Computed values

Ca8Cd3Ag (P422)
functional: PET-MAD-S 1.6 (machine-learned potential)
lowest optical phonon at the zone centre (negative if imaginary): 28.74 cm⁻¹